formula	space group	case	method	remark	result	observed
AgPtGa8	C222	-	PBEsol	-	heat of formation -0.15 eV atom⁻¹	-
tetragonal TlInTe2	I4/mcm	(100) surface, 12.6 Å film	PBEsol	-	calculated bandgap 0.70 eV	bulk TlInTe2 (I4/mcm): band gap = 0.86 eV (indirect)
tetragonal BaO3Pb	-	(1 0 0) facet, film 9.0 angstroms in thickness	PBE+D3	-	valence band maximum below the vacuum level 5.97 eV	-
rock-salt OZn	-	-	PBEsol	-	a-axis length 4.266 angstrom; D_calc 6.963 g/cm^3; mean distance to the closest neighbouring atom 2.133 angstrom; mean nearest-neighbour (NN) distance of oxygen for a coordination number of 6 2.133 angstrom	a = 4.28 Å (rock salt, high-pressure allotrope), density = 6.91 g/cm³ (rock salt)
AsB	No. 187	isolated sheet, 3-layer	PBE	-	CBM depth below vacuum 4.24 eV	-
ordered Si1.5Ge0.5C	No. 9	(0 1 0) facet, film 15.2 angstroms in thickness	PBE+D3	doubtful: it includes the strain energy of another functional's geometry	specific surface energy 1.58 J/m²	-
CaF2	No. 225	neutral calcium vacancy, 24 atoms/cell	WC	-	calculated widest gap in the density of states around E_F 7.569 eV; calculated electronic gap between occupied and empty levels 0.000 eV	undoped CaF2 (fluorite, Fm-3m): band gap = 12.2 eV (low temperature)
Ba2Si	No. 225	(1 1 1) facet, film 18.5 angstroms in thickness	HSE06	doubtful: the step to a band edge, which was taken from another method's bands, may not hold here	calculated bandgap 0.54 eV	-